Within r2SCAN meta-GGA, monoclinic Au [C2/m, no. 12] (remark: doubtful) is found to have a density of states within about 0.4 eV of the Fermi level of 0.236 states/eV per atom.